NaCl-type SrO, uniaxially strained by +1% along [110]
functional: SG4
calculated smallest valence-to-conduction band gap at the same k-point: 3.219 eV
lab value: unstrained SrO (NaCl type, Fm-3m): smallest direct gap 5.79 eV (single crystal, 2 K, direct gap at X point)

ordered Sc₀.₅In₀.₅N (P4mm)
functional: PET-OMat-S (machine-learned potential)
elastic stiffness coefficient c44: 123.0 GPa
Voigt-Reuss-Hill Poisson ratio ν_VRH: 0.244
longitudinal sound velocity vl (polycrystalline): 7.136 km s⁻¹
S-wave velocity of the polycrystalline material: 4.151 km s⁻¹
elastic Debye temperature θD: 593.8 K